{"compound": "orthorhombic Mo2SSe3", "space_group": "#31", "system": "-1.6% (001) biaxial strain", "method": "rev-vdW-DF2", "remark": "doubtful", "mean electron effective mass [m_e]": 0.51}
{"compound": "tetragonal LaBiAl2O6", "space_group": "#123", "method": "RPBE", "mean electron effective mass [m_e]": 0.42}
{"compound": "orthorhombic Mg7S3Se2Te2", "space_group": "#44", "method": "GGA-PBE", "mean electron effective mass [m_e]": 0.22}
{"compound": "GeSc4Te7", "space_group": "P-3m1", "system": "+1.6% biaxial strain in the (0001) plane", "method": "rev-vdW-DF2", "mean electron effective mass [m_e]": 0.65}
{"compound": "tetragonal ZrHfO4", "space_group": "#115", "system": "12 GPa", "method": "PW91", "mean electron effective mass [m_e]": 0.81}
{"compound": "trigonal YAlBN3", "space_group": "#156", "method": "rev-vdW-DF2", "mean electron effective mass [m_e]": 0.61}
{"compound": "tetragonal NaReS4", "space_group": "#141", "method": "GGA-PBE", "mean electron effective mass [m_e]": 0.69}
{"compound": "KAg2PS4", "space_group": "I-42m", "system": "+3% biaxial strain in the (100) plane, other dimensions held", "method": "GLLB-SC", "mean electron effective mass [m_e]": 0.26}
{"compound": "tetragonal SnZnO2", "space_group": "#99", "method": "PBE+D3(BJ)", "remark": "doubtful", "mean electron effective mass [m_e]": 0.32}
{"compound": "rhombohedral K4BiNbCl12", "space_group": "#166", "method": "PW91", "remark": "doubtful", "mean electron effective mass [m_e]": 2.83}
{"compound": "ZnSiO3", "space_group": "Cm", "system": "+2% uniaxial strain along [001], other dimensions held", "method": "PBE+D3", "mean electron effective mass [m_e]": 0.31}
{"compound": "In3GaSe3S", "system": "freestanding sheet, in-plane ε_xx = ε_yy = +1.5%", "method": "DFT-LDA", "mean electron effective mass [m_e]": 0.18}